Simulation summary

FePdAu2 (P4/mmm) / HSE / computed energy gap 0.0 eV
BaTiSeS2 (C2221) / HSE / computed energy gap 0.5 eV
Tl2CaIrO6 (P2_1/c) / HSE / computed energy gap 0.0 eV
NiZr2S4 (Fd-3m) / HSE / computed energy gap 0.0 eV
BaTi2F11 (Ima2) / HSE / computed energy gap 3.1 eV
KPuVCl6 (P-31c) / HSE / computed energy gap 2.8 eV
C8H12FN7O3 (P-1) / HSE / computed energy gap 4.1 eV
HgPuO4 (P2_1/c) / r²SCAN / computed energy gap 0.9 eV